With PBEsol, we obtain for Ni substituted for Si at the Σ3 (111)[1-10] STGB in cubic fluorite-type NiSi2 (1 antisite/0.88 nm²) (remark: not checked against measurements) a segregation energy at the most stable site, relative to a substitutional site in bulk NiSi2 (negative = favorable segregation) of 1.29 eV.